DFT results

## L12 AuCu3 in Pm-3m, Re substituting for Au, 1 in 8
DFT-r2SCAN results
density of states within about 0.4 eV of the Fermi level: 0.349 states/eV per atom